Calculated properties

- hydroxylated wurtzite ZnO(0001), with 5.6 bridging OH per nm², surface Zn atom (bonded to 5 O; 1.1 Å below the adsorbate-free surface's top heavy atom) beside intact adsorbed N2H4, coverage 0.92 per nm²: r²SCAN ΔSCF on r²SCAN+rVV10 geometries (remark: the slab has an unscreened polarization field; a bond of the surface opens) final-state (screening) part of the Zn 2p3/2 shift (relative to the substrate's own line) 0.37 eV